Calculated properties

| Formula | Symmetry | System | Functional | Result |
|---|---|---|---|---|
| Cd2B9N9 | P-1 | - | r2SCAN meta-GGA | ρ 3.31 g/cm³; decomposition energy ΔEd (compound minus competing phases) 26 meV per atom; cohesion energy 6.26 eV/atom; electronic DOS g(EF) 0.05 per eV per atom |
| PbSn2GeTe4 | Cm, No. 8 | - | Boltzmann equation in r²SCAN+rVV10 | relative coherence contribution to the lattice thermal conductivity at 300 K (BTE, r2SCAN) 26.12 %; max-to-min anisotropy ratio of the phonon thermal conductivity at 300 K from r²SCAN BTE calculations 1.64; smallest eigenvalue of the κL tensor at 300 K (r2SCAN-BTE) 0.63 W/mK; average relative linewidth ⟨Γ/ω⟩ at 300 K from the r2SCAN phonon Boltzmann equation 4.57 %; direction-averaged lattice contribution to the thermal conductivity at 300 K from Boltzmann transport theory at the r2SCAN level 0.85 W/mK |
| ThFeCo3Sn3Sb9 | R3, No. 146 | - | HSE06 hybrid DFT | calculated lowest direct bandgap 0.65 eV |
| CuV3O8 | P-1, No. 2 | temperature: 300 | r2SCAN meta-GGA | lattice contribution to the c-axis thermal conductivity at 300 K from Boltzmann transport theory at the r2SCAN level 2.32 W/mK |